At the r²SCAN level, a V_O–2F complex near the a-SiO₂/a-InGaZnO₄ interface in model 2 (0.4 Å into the amorphous SiO2 from interface 1) (remark: one site in one model; includes a wider rearrangement of the stack; not checked against measurements) shows a binding energy (positive if bound) relative to 2 separate atoms of interstitial F 5.4 Å into the amorphous SiO₂, Fermi level at the VBM of amorphous InGaZnO₄ of 5.13 eV, a binding energy of 2 F atoms relative to separate interstitials 5.4 Å into amorphous SiO₂ (positive if bound), Fermi level in the middle of the amorphous InGaZnO₄ band gap of 6.61 eV and an interstitial-F binding energy (positive if bound) relative to 2 separate F_i 5.4 Å into amorphous SiO₂, Fermi energy at the a-InGaZnO₄ CBM of 5.93 eV.